Computed values

1. Hf2Si, (100) film, about 10 Å thick: DFT-HSE06 calculated bandgap 0.0 eV
2. BiAuLa (P6₃/mmc), V(Bi)[0] defect, 36-atom cell, from the pure elements: DFT-HSE06 (remark: doubtful: it includes the strain energy of another functional's geometry) formation energy E_f 3.0 eV
3. VAgSrTe₃ (P2₁/m), neutral antisite vanadium on the Te sublattice (next to 1 Ag and 2 V), 24-atom cell: r2SCAN+D3(BJ) electronic DOS in a window of about ±0.4 eV centered on the Fermi energy 0.338 states/eV per atom, electron spin polarization in an energy window around EF 89.50 %, M_tot per cell 13 μB, largest single-site spin moment (m_max) 2.733 μB
4. BiInS (C2/m), freestanding sheet, 3 layers: r2SCAN+D3(BJ)+SOC harmonic average of the effective mass of holes over crystal directions 0.187 m_0
5. LaH2I (R-3m), sheet, 2 layers: r2SCAN+D3(BJ) energy of cleavage 0.3 J/m2
6. MoNbS₂Se₂, P(S) defect (next to 1 Mo and 2 Nb) in a sheet, 1 in 12: DFT-PBEsol (remark: doubtful) work function Φ 5.5 eV
7. Cu₄Ti₃Si₂ (P6̄2m), Ti(Cu)[0] defect (9-fold site), 27-atom cell: vdW-DF-cx electronic DOS in a window of about ±0.4 eV centered on the Fermi energy 0.664 states/eV per atom
8. ordered K₂.₅Li₀.₅Sb (R3̄m): DFT-r2SCAN volume 38 Å3/atom